Simulation summary

crystal & symmetry & functional & electronic specific heat coefficient γ [mJ/(mol K²)] \\
\hline
LiIn4Se5 & I4/m & PBEsol with the coupling to phonons & 11.42 \\
ScBeB2 & Cmcm & PBEsol with the coupling to phonons & 2.36 \\
PaSn4 & I4/m & PBEsol with the coupling to phonons & 16.51 \\
LiPd₃H₄ & Pbam & PBEsol with the coupling to phonons & 6.35 \\